First-principles data

r2SCAN predicts that Zn8Ir2Rh (Immm, orthorhombic) has a mean Bader charge (Rh) of -0.71 e, a mean Bader charge (Ir) of -1.10 e and a mean Bader charge (Zn) of 0.36 e.
r2SCAN+U predicts that BaCeI2Br2 (C2/c) has a mean Bader charge (Ba) of 1.55 e, a mean Bader charge (Ce) of 1.45 e, a mean Bader charge (I) of -0.72 e and a mean Bader charge (Br) of -0.78 e.
r2SCAN predicts that TiP-type ZrAs (P6_3/mmc, hexagonal) has a mean Bader charge (Zr) of 1.65 e and a mean Bader charge (As) of -1.65 e.
r2SCAN gives EuS2C2N2 (C2/c, monoclinic) a mean Bader charge (Eu) of 1.64 e, a mean Bader charge (C) of 0.53 e, a mean Bader charge (N) of -1.48 e and a mean Bader charge (S) of 0.13 e.
r2SCAN predicts that Ga2Pd4LaCa2 (C2/m, monoclinic) has a mean Bader charge (Ca) of 1.36 e, a mean Bader charge (La) of 1.54 e, a mean Bader charge (Pd) of -1.06 e and a mean Bader charge (Ga) of -0.02 e.
r2SCAN+rVV10 gives AuAg3I8 (C2/m, monoclinic) a mean Bader charge (Ag) of 0.40 e, a mean Bader charge (Au) of 0.16 e and a mean Bader charge (I) of -0.17 e.
r2SCAN+rVV10 predicts that K3IBr6 (P2_1/c, monoclinic) has a mean Bader charge (K) of 0.85 e, a mean Bader charge (I) of 0.77 e and a mean Bader charge (Br) of -0.56 e.
r2SCAN gives IrTi (Cmcm, orthorhombic) a mean Bader charge (Ti) of 1.51 e and a mean Bader charge (Ir) of -1.51 e.
r2SCAN gives ZnRu2La3 (P4/mmm, tetragonal) a mean Bader charge (La) of 1.19 e, a mean Bader charge (Ru) of -1.39 e and a mean Bader charge (Zn) of -0.80 e.
r2SCAN gives WPaK2O6 (Fm-3m, cubic) a mean Bader charge (K) of 0.84 e, a mean Bader charge (Pa) of 2.89 e, a mean Bader charge (W) of 2.91 e and a mean Bader charge (O) of -1.25 e.
r2SCAN predicts that Zn2MgCuS4 (I-42m, tetragonal) has a mean Bader charge (Cu) of 0.67 e, a mean Bader charge (Mg) of 1.67 e, a mean Bader charge (Zn) of 0.95 e and a mean Bader charge (S) of -1.06 e.
r2SCAN predicts that Zn2Co3La (P6/mmm, hexagonal) has a mean Bader charge (La) of 1.42 e, a mean Bader charge (Co) of -0.32 e and a mean Bader charge (Zn) of -0.23 e.